Calculated properties

Calculations on GaZnPtMn (space group I-4m2) with r²SCAN yield a Ga 4s orbital occupancy per atom of 1.4, a band center ε_4s − EF of occupied Ga states of -7.58 eV, a Ga 4p orbital occupancy per atom of 2.9 and a band center ε_4p − EF of occupied Ga states of -4.18 eV.